DFT results

Within r2SCAN, Pd5Sn2 [Pnma] is found to have a crystal density of 11.17 g/cm³, an energy relative to competing phases of 26 meV/atom, an E_coh of 4.35 eV per atom and a density of states at the Fermi level of 0.25 per eV per atom. Ni5HfO4(BO3)2 [Pnma, No. 62] was studied in r²SCAN+U, where its crystal density equals 6.17 g/cm³ and its energy relative to competing phases equals -2 meV/atom. Within r2SCAN, wurtzite-stannite Cu2HgSiS4 is found to have a crystal density of 5.24 g/cm³, an energy relative to competing phases of -1 meV/atom and an E_coh of 3.58 eV per atom. In the lab, Cu2HgSiS4 (Pmn21) shows a density of 5.2271 g/cm³ (orthorhombic, X-ray density). Ag2GeS3 [Cmc21, No. 36] was studied in r2SCAN, where its crystal density equals 4.76 g/cm³, its energy relative to competing phases equals 5 meV/atom and its E_coh equals 3.36 eV per atom. When it is measured, the density is 4.828 g/cm³ (orthorhombic, calculated from lattice parameters, X-ray). PtICl [P-1, No. 2] was studied in r²SCAN+rVV10, where its crystal density equals 6.91 g/cm³, its energy relative to competing phases equals 50 meV/atom and its E_coh equals 3.31 eV per atom. Within r²SCAN+rVV10, NbSe5 [P-1, No. 2] is found to have a crystal density of 5.28 g/cm³ and an E_coh of 3.86 eV per atom. Within r²SCAN+rVV10, SmErO3 [Pnma, No. 62] is found to have a crystal density of 8.62 g/cm³ and an energy relative to competing phases of 30 meV/atom. DyCu2Si2 [I4/mmm] was studied in r2SCAN, where its crystal density equals 7.42 g/cm³, its energy relative to competing phases equals -122 meV/atom and its density of states at the Fermi level equals 0.23 per eV per atom.